Calculated properties

compound	space group	case	experimental value	method	remark	result
TiZrSe3Te	P3m1	Hf atom occupying a Ti lattice site (Hf_{Ti}), sublattice concentration 1/4	-	r²SCAN	doubtful	electronic density of states near the Fermi level (within about 0.4 eV) 0.233 states/eV per atom
Ba2AlSiP	P21/m	-	-	r2SCAN+D3(BJ)	-	direction-averaged hole mass mh (harmonic mean) 0.306 m0
Co8Rh	I4/mmm	-	-	GGA-PBEsol	without LO-TO splitting	highest Γ-point phonon frequency 283 cm^-1
WCl4	C2/m	Te atom occupying a Cl lattice site (Te_{Cl}) (site 1 of 3), sublattice concentration 1/24	-	rVV10	-	calculated widest band gap in the vicinity of the Fermi level 0.600 eV; calculated E_LUMO − E_HOMO 0.062 eV
Y2Zr2N3	C2/m	(001) surface, 11.1 Å film	-	r2SCAN+D3(BJ)-ATM+SOC	-	electronic density of states near the Fermi level (within about 0.2 eV) 0.615 states/eV per atom
Nb2V2CN3	P3m1	-	-	GGA-PBEsol	without LO-TO splitting	highest Γ-point phonon frequency 737 cm^-1
scheelite-type WBaO4	I41/a	Ru atom occupying a W lattice site (Ru_{W}), x_Ru = 10%	-	HSE06	-	unit cell dimension a 5.648 Å; unit-cell parameter c 12.75 Å; mean distance between the dopant and its 4 nearest neighbours 1.758 Å; ΔV_atom/V_atom -0.091 %
B-Nb2O5	C2/c	-	Nb2O5 (phase not stated): band gap 3.4 eV (n-type)	DSH	-	calculated widest band gap in the vicinity of the Fermi level 4.831 eV; calculated E_LUMO − E_HOMO 4.831 eV
LaY2AlC	P2/m	-	-	HSEsol	-	electronic density of states near the Fermi level (within about 0.4 eV) 0.329 states/eV per atom
TiV4Mo3	P4/mmm	-	-	r2SCAN+SOC	-	electronic density of states near the Fermi level (within about 0.4 eV) 1.209 states/eV per atom
Pd5Co5Fe2	C2/m	-	-	PET-OMat-S (machine-learned potential)	-	volume per atom 13.1 A^3/atom
Ru3HfC	Pm-3m	neutral C vacancy (V_{C}), 40-atom simulation cell, with respect to the elemental phases	-	HSE06	doubtful: it includes the strain energy of another functional's geometry	energy of formation 0.90 eV